{"formula": "MnFe7", "sg": "I4/mmm, no. 139", "case": "strained +5.4% in shear between [100] and [001]", "xc": "r²SCAN", "net magnetization [Bohr magnetons per atom]": 2.1}